First-principles data

bixbyite In2O3, indium–oxygen divacancy, In site with O coordination number 6 and average bond distance 2.19 Å, supercell moment 1 μB for charge +2, 0 μB for charge +1 | r2SCAN (remark: one charge is never the lowest (negative U); a lower electronic state was found; the host also self-traps holes; such barriers missed their lab check, and real ones can be far lower) | ΔEb for hole capture, q = +1 (classical, from potential energy curves along the configuration coordinate) 0.02 eV | activation barrier for capture of a hole at charge +1, Marcus model 0.02 eV
Fe adsorbed on free-standing single-layer h-BN | r2SCAN+rVV10 | favored charge state with the Fermi energy at the gap centre 0.00 e
α-Ge, Al substitutional complexed with a N substitutional, M_tot = 0 μ_B at q = 0, M_tot = 1 μ_B at q = -1 | HISS (remark: one charge is never the lowest (negative U); this method missed its lab check) | (0/-) acceptor level above the valence band 0.64 eV | (0/-) acceptor level below the conduction band 0.42 eV
adlayer of MoCp on Si-terminated Mo5Si3(110), lateral cell area: 1.01 nm² | rev-vdW-DF2 (remark: not checked against measurements) | ΔEf per adsorbate at 1.0 nm^-2 vs. Mo(s), CH4(g), H2(g), mean 4.21 eV | ΔEf per adsorbate at 2.0 nm^-2 vs. Mo(s), CH4(g), H2(g), mean 4.30 eV | ΔEf per adsorbate at 3.0 nm^-2 vs. Mo(s), CH4(g), H2(g), mean 4.44 eV | ΔEf per adsorbate at 4.0 nm^-2 vs. Mo(s), CH4(g), H2(g), mean 4.86 eV
amorphous Ga-Zn oxide (Ga:Zn = 1:1), O atom (neighbours Ga at 1.97 Å (which has 4 O), Zn at 1.97 Å (4 O), Ga at 1.98 Å (4 O), Zn at 2.13 Å (4 O); 2.61 Å from the defect) at an O vacancy holding two H (charge 0; as two H on metals; the missing O was bonded to 2 Ga and 1 Zn; nearest metals Ga at 1.8 Å, Zn at 2.0 Å, Zn at 3.0 Å, Zn at 3.1 Å and Ga at 3.2 Å) | HSE06 ΔSCF on r2SCAN geometries (remark: not checked against measurements; a learned potential made the glass; includes a lasting rearrangement of the glass) | EB(O 1s) − ⟨EB(O 1s, defect-free film)⟩ 0.47 eV
HCOO adsorbed on (0001)-oriented ruthenium after prior adsorption of 1.3 C₅H₅ groups per nm², lateral cell area: 1.59 nm² | rev-vdW-DF2 (remark: this method missed its lab check on clean surfaces) | formation energy taking H2O(g), CH4(g) and H2(g) as reference states 0.51 eV
α-cristobalite SiO2(101) surface with 4.9 single silanol groups per nm², band of the symmetric C-H stretch of CH3 bonded to C (6 modes per cell) at the reacting site after the step O-H* + Hf(OiPr)4 → O-Hf(OiPr)3* + iPrOH, A_cell = 1.6 nm² | rev-vdW-DF2 (remark: the product may have lower forms) | average interatomic distance in the bonds that stretch 1.102 Å
INT1 for the aqueous OH⁻ cleavage of Si-Si in Si(OH)3-Si(SiH3)3 (cluster model of silicon), 3 further explicit waters, etchant at 1 mol/L, associative path; at this point: adduct | B3LYP-D4/C-PCM | length of the Si–Si bond to the leaving group 2.378 Å
cleavage of the Si–N bond in the oxynitride cluster model Si(OSiH3)2(NH2)–NHSiH3 of silicon oxynitride by F⁻ and NH4⁺ in water, 3 more waters included explicitly, 1 mol dm⁻³ etchant with its components already associated, proceeds associatively | ωB97M-V/SMD//B3LYP-D4 (remark: this method missed its lab check; ωB97M-V's Si-N barriers are far below those from measured etch rates) | ΔG‡ component at 25 °C from the electronic energy in vacuum -80.0 kJ/mol | continuum solvation correction ΔΔG_solv to the free-energy barrier at 25 °C 43.7 kJ/mol | ΔZPE term of the free-energy barrier ΔG‡ at 25 °C 13.0 kJ/mol | thermal enthalpy term in the activation free energy at 25 °C -3.3 kJ/mol | entropy term (-TΔS) of the free energy barrier at 25 °C 64.5 kJ/mol
Ti-alloyed polar Pca2₁ Hf0.5Zr0.5O2 with Ti on 12.5% of cation sites, Hf14Zr14Ti4O64 SQS (one configuration), (111) film, in-plane strain -2% biaxial, single domain, long axis labelled 1, polarization axis labelled 3 with its sense taken from the fluorite parent | r2SCAN+rVV10 (remark: not checked against measurements) | stiffness matrix element C11 416 GPa | stiffness matrix element C22 408 GPa | stiffness matrix element C33 385 GPa | stiffness matrix element C23 133 GPa | stiffness matrix element C13 121 GPa | stiffness matrix element C12 168 GPa
amorphous phase of In-Ga-Zn-O with 2:1:3 cation stoichiometry, O atom (bonded to 2 In and 2 Zn; 3.74 Å from the defect) at an O vacancy with one H 2.2 Å away (charge -1; as H on metal; the missing O was bonded to 1 Ga and 2 Zn; the metals nearest to the vacant site are In at 1.6 Å, In at 1.8 Å, Ga at 2.5 Å, Zn at 2.6 Å and Zn at 3.2 Å) | r2SCAN (remark: not checked against measurements; a learned potential made the glass; the structure isn't a minimum in HSE06; metals trap two of the electrons, and in HSE06 such forms are almost never as stable as charge +1; includes a lasting rearrangement of the glass; without the cell's charged background, about 0.2 eV higher per unit of positive charge; with the core hole its sign may differ) | O 1s binding energy shift without final-state effects, relative to the O average in the defect-free film -0.25 eV | defect-induced initial-state shift in the O 1s binding energy of the same atom -0.09 eV
polar orthorhombic (Pca21) Hf0.5Zr0.5O2 with Ge on 6.25% of the cation sites and Ti on 6.25% of the cation sites, stress-free, one quasi-random Hf14Zr14Ge2Ti2O64 cell, uniform polarization reversal through the tetragonal structure | PBEsol (remark: not checked against measurements) | activation barrier for ferroelectric switching 34.3 meV per formula unit | energy difference between the reversed and initial states at fixed dopant positions 7.9 meV per formula unit | spontaneous polarisation along c, taken as half the switched charge 44.1 μC cm⁻²
Ruddlesden-Popper-type Ca4Zr3O10, (001) film at +2% biaxial strain, space group Pc, the ideal Ruddlesden-Popper cell's axes a ≤ b, single domain at 0 K and fixed strain | PBEsol (remark: not checked against measurements; the Ruddlesden-Popper cell can't hold tilts that may lower it; the cell is polar, so this may be a frozen ferroelectric's response) | out-of-plane differential permittivity averaged over fields from −1 to +1 MV/cm 23.2 | induced out-of-plane polarisation at a field of 1 MV/cm, in the stiffer sense 1.95 μC cm⁻² | out-of-plane Wst at 1 MV/cm (stiffer field polarity) 0.97 J/cm³
InAlP2 (P-4m2) with Zn on 6.25% of the In sites (6.8×10²⁰ cm⁻³), ordered alloy, periodic array of neutral dopants, at the undoped r2SCAN lattice, no spin-orbit coupling | HSE06 on r2SCAN geometries (remark: not checked against measurements) | zone-folding-corrected Fermi velocity ratio vF(doped)/vF(undoped band) 1.02 | spectral weight retained by the unfolded band at EF 96 % | site-projected band weight on Zn (Fermi surface) 2.3 % | band weight on replaced host atom (undoped, at FS) 1.1 %
lone Ag adatom on 1.5% biaxially compressed Cu(100) | r2SCAN+rVV10 | adatom–Cu bond length (shortest) at the lowest-barrier diffusion transition state 2.47 Å | elevation above the unadsorbed surface's outermost atom at the activated state of the easiest hop 2.07 Å | atoms-in-molecules (AIM) charge at the saddle point of the minimum-barrier hop -0.01 e | absolute Hirshfeld spin moment of the adatom at the saddle point of the easiest hop 0.00 μ_B
amorphous In-Ga-Zn oxide (In:Ga:Zn = 1:4:1), In atom (with a share of the trapped electrons; neighbours O at 2.20, 2.22, 2.26, 2.30 and 2.43 Å; nearest metal Ga at 2.76 Å; 2.92 Å from the defect) at interstitial H (charge -1; as a hydroxyl; nearest metals Ga at 2.4 Å, Zn at 2.4 Å, Ga at 2.5 Å, Ga at 2.5 Å and In at 2.8 Å) | LAK ΔSCF on r2SCAN geometries (remark: not checked against measurements; a learned potential made the glass; metals trap two of the electrons, and in HSE06 such forms are almost never as stable as charge +1; without the cell's charged background, about 0.2 eV higher per unit of positive charge) | EB(In 3d) − ⟨EB(In 3d, defect-free film)⟩ -0.31 eV
C in Fd-3m, Mg–vacancy pair, M_tot = 1 μ_B at q = +1, M_tot = 0 μ_B at q = 0 | HISS + one-dimensional multiphonon theory with HSE06 coupling (remark: the spin is unsure; may be a broken-symmetry spin state; from an extrapolated curve; such values missed their lab check badly, and real capture can be far faster) | direct multiphonon hole capture cross-section at 300 K, charge state 0 3.8e-17 cm²
bare GaAs(110), surface As atom (bonded to 2 Ga, and to O of the adsorbate; 0.2 Å above the adsorbate-free surface's top heavy atom) beside adsorbed atomic O, coverage 0.74 per nm² | HSE06 ΔSCF on r2SCAN+rVV10 geometries (remark: its lab check passed, but had no case like this; a bond of the surface opens) | As 3d5/2 binding energy shift relative to the substrate peak 0.52 eV
N on O's site with added H near the interface of amorphous Al2O3 on bixbyite In2O3(001), 2.5 Å into the bixbyite In2O3 from interface 1 | r2SCAN (remark: one site in one model; a metastable level in HSE06; the passivant doesn't stay bonded at the defect; includes a wider rearrangement of the stack; an unsure charge correction; its depth differs with its charge; the same calculation in HSE06 missed its lab check) | ε(+5/+4) − E_VBM of bixbyite In2O3 1.44 eV
amorphous oxide of In and Zn in the atomic ratio 5:1, O atom (bonded to 4 In; 3.10 Å from the defect) at interstitial H (charge +1; as a hydroxyl; nearest metals In at 2.7 Å, Zn at 2.7 Å, In at 2.8 Å, In at 2.9 Å and In at 3.2 Å) | r2SCAN (remark: such values missed their lab check; a learned potential made the glass; includes a lasting rearrangement of the glass) | ¹⁷O quadrupolar coupling constant C_Q -1.40 MHz | ηQ 0.74
M-phase (P21/c) Hf0.5Zr0.5O2 (111) film with 6 layers of metal ions and vacuum on both sides, Hf and Zr in alternate planes, bare, doped with 1 Ge for Hf per 49 Å² cell, dopants in the outermost cation layer | one-shot HSE06 on r2SCAN+rVV10 orbitals and geometries (remark: the same calculation in r2SCAN+rVV10 missed its lab check; includes a lasting rearrangement of the host) | ΔE_seg(Ge) relative to the middle of the film, < 0 if favorable -1.053 eV per Ge
Ni2Al3 in P-3m1, B trapped at a vacancy of Ni, B next to 8 Al and 3 Ni | r2SCAN | Bader charge on B -2.06 e | B Bader volume 18.7 Å3
M-phase (P21/c) HfO2 (-111) film with 5 layers of metal ions and vacuum on both sides, double-sided HF adsorption, 1 per side per 44 Å² cell | r2SCAN+rVV10 (remark: not checked against measurements) | surface stress component parallel to the 6.69 Å lattice vector (positive = tensile) 3.00 N/m | abs. shear surface stress (along the 6.69 Å cell axis) 0.86 N/m
bare zinc-blende ZnS(110), surface Zn atom (bonded to 2 S, and to O of the adsorbate; 0.4 Å below the adsorbate-free surface's top heavy atom; one of 2 alike) beside reacted O3 (split into 3 × O (on S and Zn)), surface concentration Γ = 0.82 nm⁻² | r2SCAN+rVV10 (remark: other products may be lower) | minimum bond distance r_min(Zn–S) 2.24 Å | distance from Zn to its farthest bonded S neighbor 2.25 Å | bond length between surface Zn and adsorbate O 1.96 Å
OH-terminated anatase TiO2(001) (4.7 terminal OH nm⁻²), Cl atom (bonded to Si, and to Ti of the surface; accepting an H bond from O; one of 2 alike) of intact adsorbed Si(nPr)Cl3, surface concentration Γ = 0.78 nm⁻² | r2SCAN ΔSCF on r2SCAN+rVV10 geometries (remark: not checked against measurements; the real surface's full reconstruction is left out) | Cl 2p3/2 core-level binding energy shift relative to Cl bonded to Si in Si(nPr)Cl3 vapor -1.71 eV | initial-state part of the Cl 2p3/2 shift (relative to Cl bonded to Si in gaseous Si(nPr)Cl3) -0.01 eV | final-state (screening) part of the Cl 2p3/2 shift (relative to Cl bonded to Si in gaseous Si(nPr)Cl3) -1.70 eV
Si(111), with one CH3 on each top Si atom, one impact of a neutral 50 eV Ar atom, incident along the normal, on a line that passes 1.03 Å from H 2.3 Å above the top and 1.30 Å from H 2.3 Å above the top, slab at 0 K, at the moment of the greatest force on the projectile | r2SCAN molecular dynamics (remark: the slab is thin for this impact; one trajectory, not a mean) | instantaneous penetration depth of the projectile from the topmost host atom (negative above it) 2.64 Å
hexagonal La2O3, Al-on-La substitution complexed with a Ge-on-La substitution, charge 0, spin 1/2, about C1 symmetry, nucleus: La with 7 O at 2.34 to 2.76 Å, 3.8 Å from the atom with the most spin, mean of 2 alike | HSE06 (remark: this charge is never the stable one; the isotropic part lacks core polarization) | ¹³⁹La isotropic hyperfine coupling constant 27.7 MHz | anisotropic HF constant b of ¹³⁹La (defined by A∥ = a + 2b) 2.07 MHz
the gas-phase dissociation ScCl2(NHtBu)⁺ (rearranged) → ScCl(NHtBu)⁺ + Cl | ωB97M-V//ωB97X-D3(BJ) (remark: not checked against measurements) | energy change on dissociation at 0 K 2.83 eV
Ta in Im-3m, bound vacancy–helium pair, He coordinated by 14 Ta, vacancy formation energy included, referenced to He gas | PBEsol on rescaled r2SCAN geometries (remark: not checked against measurements) | energy of solution ΔE_sol (ZPE not included) 4.92 eV | heat of solution with the ZPE correction calculated in r2SCAN 4.96 eV
dissociation of adsorbed RhH(PF3)4 to adsorbed RhH(PF3)3 and PF3 on the Rh(111) surface with CO preadsorbed at a coverage of 5.7 nm⁻², lateral cell area: 1.57 nm² | rev-vdW-DF2 (remark: this method missed its lab check on clean surfaces' barriers; it binds differently on the clean surface; the clean surface's value is doubtful) | TS energy shift, covered minus clean surface, gas-referenced 0.19 eV
hydroxylated α-Al2O3 (0001) facet with bridge-bonded OH at a surface concentration of 15.3/nm², surface O atom (bonded to 2 Al, and to Al of the adsorbate; accepting an H bond from O; level with the adsorbate-free surface's top heavy atom) beside the adsorbed product of the step O-AlMe(OiPr)* + H2O2 → O-Al(OMe)(OiPr)* + H2O (earlier: AlMe2(OiPr) monomer binds at O-H and loses Me as CH4), surface concentration Γ = 0.73 nm⁻² | PBEsol ΔSCF on r2SCAN+rVV10 geometries (remark: its lab check passed, but had no case like this; the product may have lower forms) | O 1s core ionization energy (relative to the vacuum level of the surface with no adsorbate, calibrated using one experimental peak) 534.03 eV | O 1s binding energy shift relative to the substrate peak -0.31 eV
amorphous oxide of In and Zn in the atomic ratio 2:1, O atom (bonded to 4 In at 2.08 to 2.25 Å), no defects, quench #8 | r2SCAN (remark: such values missed their lab check; a learned potential made the glass) | ¹⁷O quadrupolar coupling constant C_Q -1.73 MHz | ηQ 0.37